First-principles data

With r²SCAN, we obtain for tetragonal Al2Ga2La (I4/mmm) a Tc (μ* = 0.10) of 1.9 K and a Tc (μ* = 0.16) of 0.57 K.

With r²SCAN, we obtain for Zr2Ni21B6 (Fm-3m) a Tc (μ* = 0.10) of 0.00 K and a Tc (μ* = 0.16) of 0.00 K.

With PBEsol + SOC, we obtain for hexagonal HfScB4 (P6/mmm) a Tc (μ* = 0.10) of 0.00 K and a Tc (μ* = 0.16) of 0.00 K.

Calculations on tetragonal Nb5Sb4 (I4/m) with PBEsol + SOC yield a Tc (μ* = 0.10) of 0.00 K and a Tc (μ* = 0.16) of 0.00 K.

Calculations on tetragonal ordered IrGa0.5Al0.5 (P4/mmm) with PBEsol + SOC yield a Tc (μ* = 0.10) of 0.00 K and a Tc (μ* = 0.16) of 0.00 K.

With PBEsol + SOC, we obtain for hexagonal BiPd (P63/mmc) a Tc (μ* = 0.10) of 0.70 K and a Tc (μ* = 0.16) of 0.16 K.

Calculations on tetragonal Ir2BaP2 (I4/mmm) with r²SCAN yield a Tc (μ* = 0.10) of 3.4 K and a Tc (μ* = 0.16) of 1.4 K.

Calculations on ZrZnGaAl (Pmmm) with r²SCAN yield a Tc (μ* = 0.10) of 0.00 K and a Tc (μ* = 0.16) of 0.00 K.

With r²SCAN, we obtain for Ca2Rh2Al (Immm) a Tc (μ* = 0.10) of 0.00 K and a Tc (μ* = 0.16) of 0.00 K.

Calculations on tetragonal RuNb4Ta4 (I4/mmm) with r²SCAN yield a Tc (μ* = 0.10) of 7.2 K and a Tc (μ* = 0.16) of 4.1 K.

With r²SCAN, we obtain for tetragonal CoTa2 (I4/mcm) a Tc (μ* = 0.10) of 2.5 K and a Tc (μ* = 0.16) of 0.88 K.

Calculations on tetragonal Mo3Nb2Ta (P4/mmm) with r²SCAN yield a Tc (μ* = 0.10) of 0.00 K and a Tc (μ* = 0.16) of 0.00 K.

Calculations on cubic Pd2MgSb (Fm-3m) with PBEsol + SOC yield a Tc (μ* = 0.10) of 2.6 K and a Tc (μ* = 0.16) of 1.3 K.

Calculations on hexagonal Sn3PdIr2Sc3 (P-62m) with r²SCAN yield a Tc (μ* = 0.10) of 0.00 K and a Tc (μ* = 0.16) of 0.00 K.

Calculations on tetragonal Pt4Si (P4/nmm) with r²SCAN yield a Tc (μ* = 0.10) of 0.00 K and a Tc (μ* = 0.16) of 0.00 K.

Calculations on tetragonal Zn4Mg8La (I4/mmm) with r²SCAN yield a Tc (μ* = 0.10) of 0.00 K and a Tc (μ* = 0.16) of 0.00 K.

Calculations on rhombohedral Pb3Li8 (R-3m) with r²SCAN yield a Tc (μ* = 0.10) of 0.00 K and a Tc (μ* = 0.16) of 0.00 K.

Calculations on CaPd5As2 (Immm) with r²SCAN yield a Tc (μ* = 0.10) of 6.9 K and a Tc (μ* = 0.16) of 4.4 K.

Calculations on rhombohedral Ge5Te6 (R-3m) with PBEsol + SOC yield a Tc (μ* = 0.10) of 2.8 K and a Tc (μ* = 0.16) of 1.3 K.

With GGA-PBEsol, we obtain for orthorhombic Ti5Ge4 (Pnma) a Tc (μ* = 0.10) of 0.00 K and a Tc (μ* = 0.16) of 0.00 K.

Calculations on orthorhombic AuMg2Ca (Cmcm) with r²SCAN yield a Tc (μ* = 0.10) of 0.00 K and a Tc (μ* = 0.16) of 0.00 K.

With r²SCAN, we obtain for tetragonal Ti3Si2 (P4/mbm) a Tc (μ* = 0.10) of 0.26 K and a Tc (μ* = 0.16) of 0.00 K.

With PBEsol + SOC, we obtain for ZrTiTe4 (P2/m) a Tc (μ* = 0.10) of 0.33 K and a Tc (μ* = 0.16) of 0.00 K.

With r²SCAN, we obtain for delta′-NbN (P63/mmc) a Tc (μ* = 0.10) of 0.00 K and a Tc (μ* = 0.16) of 0.00 K.

Calculations on orthorhombic Cu4Sc3Si4 (Immm) with r²SCAN yield a Tc (μ* = 0.10) of 0.00 K and a Tc (μ* = 0.16) of 0.00 K.

With PBEsol + SOC, we obtain for rhombohedral Sn5Te6 (R-3m) a Tc (μ* = 0.10) of 0.84 K and a Tc (μ* = 0.16) of 0.23 K.

With r²SCAN, we obtain for Y4AsP2S (P2/m) a Tc (μ* = 0.10) of 0.00 K and a Tc (μ* = 0.16) of 0.00 K.

With r²SCAN, we obtain for La3Pd4Si4 (Immm) a Tc (μ* = 0.10) of 5.4 K and a Tc (μ* = 0.16) of 2.9 K.

Calculations on antiperovskite InLa3N with r²SCAN yield a Tc (μ* = 0.10) of 0.14 K and a Tc (μ* = 0.16) of 0.00 K.

With PBEsol + SOC, we obtain for Sc2SbSe (Pmmn) a Tc (μ* = 0.10) of 0.00 K and a Tc (μ* = 0.16) of 0.00 K.

With r²SCAN, we obtain for tetragonal Zr5Si4 (P41212) a Tc (μ* = 0.10) of 0.53 K and a Tc (μ* = 0.16) of 0.00 K.

With r²SCAN, we obtain for SrGaSi (P-6m2) a Tc (μ* = 0.10) of 9.8 K and a Tc (μ* = 0.16) of 8.0 K.